First-principles data

| Crystal | System | Theory | Remark | Result |
|---|---|---|---|---|
| reaction IrCl(CO)3* + Si* → Ir(CO)3* + SiCl* on Si-terminated IrSi(011) (axes b < a < c) | - | harmonic transition-state theory on RPBE//rev-vdW-DF2 | - | 200 °C forward rate constant per site at unit coverages, log10(k/s⁻¹) 4.1; 300 °C forward rate constant per site at unit coverages, log10(k/s⁻¹) 5.6; 400 °C forward rate constant per site at unit coverages, log10(k/s⁻¹) 6.7; log10 of the reverse rate constant in s⁻¹ at 300 °C, per site at unit coverages 1.1 |
| aqueous cleavage of the Ti-N bond of Ti(OH)3-NHTi(OH)3 (a cluster model of the oxidised surface of a nitride of Ti) by water (helped by NH3) | 3 further explicit waters, etchant at 1 mol/L, hydrolysis | r2SCAN-D4/SMD//B3LYP-D4 | this method missed its lab check; the change with temperature is unreliable; the metal has fewer neighbors than in many solids, so may react far more easily than its film; the metal may hold too few waters; ωB97M-V's barriers on metals are below measured ones; forms with a further bridge, which can be much lower, were left out | log10 of the per-bond transition state theory rate in s⁻¹ at 80 °C in 1 M etchant 9.6 |
| dissociative electron capture by gaseous MoO2Cl(OH) to give MoOCl(OH) + O⁻ | - | B2GP-PLYP-D3(BJ)//ωB97X-D3(BJ) | not checked against measurements | minimum energy thermochemically required for the reaction at 0 K 5.20 eV |
| atomic Br on the mixed Al/Sc-terminated Al3Sc(111) surface | - | rev-vdW-DF2 | - | zero-point energy change on adsorption (ΔZPE) 0.02 eV; net atoms-in-molecules (AIM) charge of the adsorbate -0.73 e; adsorption-induced work function change at a coverage of one adsorbate per 1.16 nm² 0.07 eV; wavenumber of the stiffest harmonic adsorbate mode 139 cm⁻¹ |
| one Ru atom on free-standing monolayer 1H-MoS2 with two S vacancies, one in each face and as close as they can be, at 4% biaxial tension | - | r2SCAN+rVV10 | not checked against measurements; assumes that the spin changes freely; leaving the opening costs more | activation energy for penetration of the sheet from the site where it lands 0.76 eV; trans-sheet penetration energy barrier measured from the deepest adsorption or binding site 0.88 eV |
| a-SiO2 surface, OH coverage 4.1 nm⁻² | etch step (*O)2SiF2 + HF(g) + HF(g) → (*O)SiF3 + *OH + HF(g) (HF breaking the Si-O back bond, with a second HF as the proton's relay; once the site has reacted with 1 HF), at a site where one Si atom starts bonded to F at 1.57, F at 1.57, O at 1.61, O at 1.61 Å, 1.45 nm² cell | transition-state theory on RPBE//r2SCAN+rVV10 | r2SCAN+rVV10 missed its lab check on barriers; one patch of a glass that a learned potential made; one site of one small amorphous model; the surface is metastable, as it has a lower form | log10 of the unimolecular rate constant in s⁻¹ at 25 °C, adsorbed state to transition state -11.6; log10 of the unimolecular rate constant in s⁻¹ at 250 °C, adsorbed state to transition state -1.7; log10 of the unimolecular rate constant in s⁻¹ at 600 °C, adsorbed state to transition state 3.6 |
| gaseous GeF4(SMe2) | name: (dimethyl sulfide)tetrafluorogermanium | ωB97M-V without VV10//ωB97X-D3(BJ) | - | dipole moment 6.36 D |
| clean 2×1-reconstructed Si(001) surface with one P atom at the nearest like surface site to which the reaction site is not bonded | reaction SiH3CH3(g) → SiH2CH3* + H* (dissociative adsorption) at the two atoms of one dimer (bare Si and bare Si), 2.36 nm² cell | transition-state theory on RPBE//r2SCAN+rVV10 | r2SCAN+rVV10 missed its lab check on barriers | log10(rate/s⁻¹) per free site from the gas at 1 Torr, 400 °C -1.0; log10(rate/s⁻¹) per free site from the gas at 1 Torr, 600 °C -0.3; log10(rate/s⁻¹) per free site from the gas at 1 Torr, 800 °C 0.1; log10(rate/s⁻¹) per free site from the gas at 1 Torr, 1000 °C 0.5 |